First-principles data

TaVCO (P-6m2); LAK; formation energy: -0.9 eV per atom